Computed values

| compound | space group | method | remark | enthalpy of mixing ΔH_mix from the R-3m end members NbS2 and WS2 [meV atom⁻¹] |
|---|---|---|---|---|
| Nb3S8W | R-3m, no. 166 | GFN1-xTB (tight binding) | doubtful: it includes the strain energy of another functional's geometry | -32.13 |